DFT results

Calculations on a ferroelectric Pca2_1 Hf$_{0.5}$Zr$_{0.5}$O$_2$(001) film sandwiched between Ti-terminated TiN(111) electrodes under short-circuit conditions (8 cation planes thick, ordered alloy, rock-salt TiN strained to fit the film, abrupt single-domain model, polarization counted from cubic fluorite, with Y in place of all the outermost cations and 1/2 O removed for each outermost cation at its top interface, polarized toward the top interface) with PBEsol on r²SCAN+rVV10 geometries (remark: not checked against measurements) yield an out-of-plane electric field in the film (negative if it opposes the polarization) of -1.3 MV/cm.
Calculations on a polar Pca2_1 Hf$_{0.5}$Zr$_{0.5}$O$_2$(001) slab between two RuAl(110) electrodes held at the same potential (8 cation planes thick, ordered alloy, CsCl-type RuAl strained to fit the film, abrupt single-domain model, polarization counted from cubic fluorite, with 1 O removed for each outermost cation at its top interface, polarized away from the top interface) with RPBE on r²SCAN+rVV10 geometries (remark: not checked against measurements) yield an out-of-plane electric field in the film (negative if it opposes the polarization) of 1.6 MV/cm.